Calculated properties

Formula  Space group  System  Method  E_f [eV]
Zr2VCo3 intermetallic  R-3m  neutral vanadium monovacancy (v(V)), 24-atom cell, from the pure elements  DFT (PBEsol)  2.27